Calculated properties

Ru₃Pd₃Al₅In in #35 by PET-OMAD-S (machine-learned potential) (remark: without LO-TO splitting) → highest-frequency Γ mode without LO–TO splitting 364 cm^-1
Au₂AlGaS₄ in #23 by PET-MAD-S 1.6+D3(BJ) (machine-learned potential) → mean atomic volume 21.4 Å³ per atom
W₃MoSe₄Te₄ in #8, +1% axial strain in the [100] direction by r2SCAN+D3(BJ) → lattice parameter a 28.57 Å, b-axis lattice constant 3.415 Å, c lattice constant 5.903 Å, theoretical density 8.694 g/cm3, ⟨d_NN⟩ 2.593 Å, minimum first-shell distance around Mo 2.538 Å
Y₅O₇ in #12, +3% axial strain in the [010] direction by HISS → electronic DOS in a window of about ±0.4 eV centered on the Fermi energy 0.118 states/eV per atom, E(ε) − E(0) 9.754 meV/atom, uniaxial stress (tension positive) 7.631 GPa